Simulation summary

Q: What does r2SCAN meta-GGA give for ScPtNiGa (P-6m2, #187)?
A: The lattice parameter along the a axis is 4.162 Å, the unit cell dimension c is 8.388 Å, the density ρ is 9.725 g cm⁻³ and the mean nearest-neighbor separation is 2.567 Å.

Task: estimate the r2SCAN meta-GGA result for PdAuIn (Imma) (on the lattice of NiAuIn).
Answer: near-Fermi-level density of states (DOS, window half-width ≈ 0.2 eV) 0.318 states/eV per atom